Computed values

According to r²SCAN, Ba3SrTa4Ir4 [I4mm] has a density of states N(E) averaged over approximately E_F ± 0.4 eV of 0.817 states/eV per atom and an enthalpy of mixing ΔH_mix from the P4/nmm end members SrTaIr and BaTaIr of 2.556 meV/atom.
According to OFR2, TaW2MoSe8 [Cm] has a density of states N(E) averaged over approximately E_F ± 0.4 eV of 0.276 states/eV per atom.